First-principles data

[SOGGA] monoclinic LaAcK₂O₄ (space group P2/m): volume = 18.9 Å³/atom
[vdW-DF3-opt1] orthorhombic CuIrHf (space group Cmcm), (010) biaxial strain, ε = +0.8%: N(E) within ~0.2 eV of EF = 0.564 states/eV per atom, E_strain = 1.362 meV per atom, average of the two in-plane principal stresses (tension taken as positive) = 2.147 GPa
[SCAN0] tetragonal CaGeP₂ (space group I4̄2d): theoretical energy gap = 2.33 eV
[r2SCAN-L] orthorhombic CdMg₃O₄ (space group Pmmm): volume = 10.4 Å³/atom
[r2SCAN] orthorhombic Zn₄Sr₃ (space group Immm) (remark: without LO-TO splitting): highest-frequency Γ mode without LO–TO splitting = 156 cm⁻¹
[r2SCAN] hexagonal Ag₅Rb (space group P6/mmm) (remark: doubtful): N(E) within ~0.2 eV of EF = 0.239 states/eV per atom
[r2SCAN] rhombohedral CoSrF₆ (space group R3̄m): lowest optical phonon frequency at Γ (imaginary shown as negative) = -48.40 cm⁻¹
[PET-MAD-S 1.6+D3(BJ) (machine-learned potential)] trigonal RhLiS₂ (space group P3̄m1), shear strain of +1.5% between the [0001] and [11̄00] directions: E_strain = 0.382 meV per atom, shear stress = 0.518 GPa
[rVV10] Hf2VSe4Te2 (space group P3m1): enthalpy of formation = -0.89 eV atom⁻¹
[PET-OMat-S (machine-learned potential)] tetragonal ZnAu₃W₂ (space group P4/mmm): bulk modulus B = 170 GPa
[LDA] monoclinic CdZnBeTe₃ (space group Cc): enthalpy of formation = -0.35 eV atom⁻¹
[LDA] orthorhombic BiAgRb₂ (space group Cmcm): volume = 35.7 Å³/atom
[r2SCAN] rhombohedral GaNbCl₆ (space group R3̄): enthalpy of formation = -1.32 eV atom⁻¹
[MS2] trigonal Al₄CuAg₂Rh (space group P3m1): N(E) within ~0.2 eV of EF = 0.244 states/eV per atom
[evGW0@r2SCAN] Zn5Se3STe (space group Cm), +2% biaxial strain in the (001) plane, other dimensions held: theoretical lowest direct bandgap = 2.326 eV
[LDA] trigonal Hf₂CsN₃ (space group P3̄m1): theoretical lowest direct bandgap = 1.758 eV